* GeSn2N4 in Pm: GGA-PBE (remark: doubtful: it includes the strain energy of another functional's geometry) E_f 0.27 eV atom⁻¹